Simulation summary

r²SCAN predicts that a neutral S vacancy (site 2 of 6) in Mg3Cd2HgS6 (Cm) (36-atom cell) has an average nearest-neighbor outward relaxation at the defect site of -0.255 angstrom and a maximum atomic displacement in the host lattice of 1.260 angstrom.
rMS-RPBEl gives a Sn2SbSe4(100) slab (Fdd2) (6.9 Å film) an E_vac − EF of 5.12 eV.